Computed values

Task: estimate the DD-r2SCANH result for arsenic-site silicon in AsOF [Pna2<sub>1</sub>] (1 out of 8).
Answer: theoretical widest DOS gap near the Fermi level E<sub>F</sub> 5.361 eV, theoretical energy gap between occupied and unoccupied states 5.361 eV, total spin magnetic moment of the cell 1 Bohr magnetons and largest on-site spin moment 0.315 Bohr magnetons

Q: What does MACE-MPA-0+D3(BJ) (machine-learned potential) give for magnesium-site gallium (site 1 of 2) in MgCdTe<sub>2</sub> [R3m] (1 out of 8)?
A: The substitution energy is 1.68 eV.

Q: What does MACE-MPA-0 (machine-learned potential) give for SrInGaO<sub>4</sub> [Imma]?
A: The bulk modulus B<sub>0</sub> is 117 GPa.

Task: estimate the DFT (PBEsol) result for the Ti<sub>2</sub>NbAl<sub>3</sub> (11-20) surface [P-3m1] (slab thickness = 9.0 Å).
Answer: electronic DOS in a window of about ±0.2 eV centered on the Fermi energy 0.883 states/eV per atom